{"formula": "TaAs (tantalum arsenide)", "sg": "I4₁md, #109", "case": "substrate-free layer, 1.17 nm thick, parallel to the (001) plane, asymmetric slab of 8 atomic layers, ordered F adlayer (8.4 atoms/nm²) on the Ta-terminated top surface", "xc": "RPBE on rescaled r2SCAN geometries", "remark": "not checked against measurements", "E_ads per F atom (vs. ½ F₂, negative = exothermic, ZPE excluded) [eV]": -4.69}
{"formula": "Ag (silver)", "sg": "Fm3̄m, #225", "case": "substrate-free layer, 1.19 nm thick, parallel to the (111) plane, thickness: 5 atomic layers, adsorbate: F (ordered, top side only), coverage: 6.9 atoms/nm²", "xc": "RPBE on rescaled r2SCAN geometries", "remark": "not checked against measurements", "E_ads per F atom (vs. ½ F₂, negative = exothermic, ZPE excluded) [eV]": -2.22}